Simulation summary

PBEsol run on cubic RuAl (space group Pm-3m), [001]-oriented step edge on the (110) face, (210) vicinal, 6.3 Å terraces, step height 1 layer, no reconstruction, 2nd-lowest-energy edge termination (PBEsol, midpoint μ), min. CN = 8 at Ru, Al deficit 0.5 atoms/period vs bulk + terraces finished: decrease in step formation energy per step period upon structural relaxation = 156 meV, excess broken bonds over the flat terrace per repeat unit of the step edge (bond length ≤ 3.09 Å) = 2, repeat distance along the step = 2.98 Å, height of the surface step = 2.11 Å
PBEsol run on cubic W (space group Im-3m), [001]-oriented step edge on the (110) face, no reconstruction, monolayer-high, from the (210) vicinal surface with 6.7 Å wide terraces finished: decrease in step formation energy per step period upon structural relaxation = 233 meV, excess broken bonds over the flat terrace per repeat unit of the step edge (bond length ≤ 3.28 Å) = 2, repeat distance along the step = 3.16 Å, height of the surface step = 2.23 Å
PBEsol run on cubic Al (space group Fm-3m), [011]-oriented step edge on the (100) face, no reconstruction, monolayer-high, from the (7 -1 1) vicinal surface with 9.9 Å wide terraces finished: decrease in step formation energy per step period upon structural relaxation = 27 meV, excess broken bonds over the flat terrace per repeat unit of the step edge (bond length ≤ 3.41 Å) = 1, repeat distance along the step = 2.84 Å, height of the surface step = 2.01 Å